[BSE on r²SCAN] Bi2TmO4Cl (space group P4/mmm): Cl K-edge XLD = 0.08 Mb, BSE depth of the lowest-energy Cl K-edge XAS peak below the CBM = -2.3 eV
[BSE on r²SCAN] cubic KClO4 (space group F-43m): Cl K-edge XLD = 0.00 Mb, BSE depth of the lowest-energy Cl K-edge XAS peak below the CBM = 4.1 eV
[BSE on r²SCAN] Bi3NaO4Cl2 (space group Amm2): Cl K-edge XLD = 0.09 Mb, BSE depth of the lowest-energy Cl K-edge XAS peak below the CBM = -0.7 eV
[BSE on r²SCAN] CH2ClF (space group P2_1): Cl K-edge XLD = 0.83 Mb, BSE depth of the lowest-energy Cl K-edge XAS peak below the CBM = 5.8 eV
[BSE on r²SCAN] PaCl5 (space group C2/c): Cl K-edge XLD = 0.17 Mb, BSE depth of the lowest-energy Cl K-edge XAS peak below the CBM = 1.5 eV
[BSE on r²SCAN] PdS2Cl6 (space group P-1): Cl K-edge XLD = 1.12 Mb, BSE depth of the lowest-energy Cl K-edge XAS peak below the CBM = 2.5 eV
[BSE on r²SCAN] Sr6N3Cl2F (space group P-3m1): Cl K-edge XLD = 0.08 Mb, BSE depth of the lowest-energy Cl K-edge XAS peak below the CBM = -1.7 eV